ordered W0.25Mo0.75O3 (Pm), -2.4% biaxial strain in the (001) plane; rVV10; lowest optical-branch frequency at the BZ center (negative for an imaginary mode): 42.01 1/cm